Computed values

A C atom (in C2H5; bonded to 3 H and C) of reacted ZnEt2 (split into C2H5Zn (on O) and C2H5 (on Al)) on OH-terminated amorphous Al$_2$O$_3$ (7.2 OH nm⁻²) (surface concentration Γ = 0.45 nm⁻²) was studied in r2SCAN on r2SCAN+rVV10 geometries (remark: one small patch, and a learned potential made the glass; the surface is metastable, as it has a lower form; other products may be lower), where its initial-state Bader charge of C (no core hole) equals -0.01 e, its Q$_{Bader}$ of C (final state, incl. core-hole charge) equals -1.09 e and its Bader electrons gained by the adsorbate upon core-hole creation (overestimates the charge transfer) equals 0.11.